At the r²SCAN+rVV10 level, wurtzite BeSe shows a CBM effective mass of 0.39 m_e. According to HSE06 with spin-orbit coupling where it matters, over all directions, Ga4SnSb2Te [I-42m, No. 121] (carriers: electrons) has a CBM effective mass of 0.04 m_e.